DFT results

DFT (r2SCAN) predicts that orthorhombic GaNaS2 in Pna2_1, no. 33 has an electronic part of the relative permittivity (εel) of 4.23, a lowest optic-mode frequency ω_opt,min of 66 cm⁻¹, a highest Γ-point phonon frequency including LO–TO splitting of 415 cm⁻¹ and a frequency of Na vibrating in phase with its periodic images of 165 cm⁻¹.
DFT (r2SCAN) predicts that orthorhombic Na5SbS4I2 in Amm2, no. 38 has an electronic part of the relative permittivity (εel) of 3.48.